Calculations on a W_Hf center in polar orthorhombic HfO2 (space group No. 29) (spin-polarized, total moment 0 μB at charge state +2 and 1 μB at charge state +1) with DFT-HSE06 yield a transition level above valence band (+2/+1) of 3.00 eV and a transition level below conduction band (+2/+1) of 3.09 eV.
With DFT-HSE06, we obtain for a Ti_Si center in orthorhombic Si2N2O (space group No. 36) (spin-polarized, total moment 0 μB at charge state 0 and 1 μB at charge state -1) a transition level above valence band (0/-1) of 4.30 eV and a transition level below conduction band (0/-1) of 2.29 eV.
Calculations on N_i–Sc_Ga in wurtzite GaN (space group No. 186) (lowest-energy structure taken separately for each charge) with DFT-HSE06 (remark: not checked against measurements) yield a transition level above valence band (0/-1) of 2.39 eV, a pressure coefficient of the transition level's height above the valence band (0/-1) of 4 meV/GPa and a pressure coefficient of the transition level's depth below the conduction band (0/-1) of 34 meV/GPa.
Calculations on O_i–Zr_Si in alpha-quartz SiO2 (spin-polarized, total moment 0 μB at charge state 0 and 1 μB at charge state -1) with DFT-HSE06 yield a transition level above valence band (0/-1) of 3.70 eV and a transition level below conduction band (0/-1) of 4.13 eV.
Calculations on a Re_Al center in cubic AlSb with r2SCAN+rVV10 with HSE06 band edges (remark: spin-orbit coupling matters here, and is left out; less sure for a partly filled d or f shell) yield a transition level above valence band (+1/0) of 0.39 eV, a transition level below conduction band (+1/0) of 1.36 eV, a transition level above valence band (0/-1) of 1.48 eV and a transition level below conduction band (0/-1) of 0.28 eV.
With DFT-r2SCAN, we obtain for a Ge_Hf center in ordered Hf0.5Zr0.5O2 (space group No. 7) (spin-polarized, total moment 0 μB at charge state 0 and 1 μB at charge state -1) (remark: one charge is never the lowest (negative U); this method missed its lab check) a transition level above valence band (0/-1) of 3.33 eV and a transition level below conduction band (0/-1) of 1.14 eV.
With DD-r2SCAN, we obtain for Ti_Mg–N_O in periclase (MgO) (lowest-energy structure taken separately for each charge) (remark: not checked against measurements) a transition level above valence band (0/-1) of 7.20 eV, a pressure coefficient of the transition level's height above the valence band (0/-1) of 26 meV/GPa and a pressure coefficient of the transition level's depth below the conduction band (0/-1) of 39 meV/GPa.
Calculations on a Nb_Zn center in orthorhombic ordered Mg0.5Zn0.5O (space group No. 26) (chemically ordered alloy) with DD-RSH-CAM (remark: less sure for a partly filled d or f shell; the host's gap may be too wide) yield a transition level above valence band (+3/+2) of 3.38 eV, a transition level below conduction band (+3/+2) of 2.35 eV, a transition level above valence band (+2/+1) of 4.47 eV and a transition level below conduction band (+2/+1) of 1.26 eV.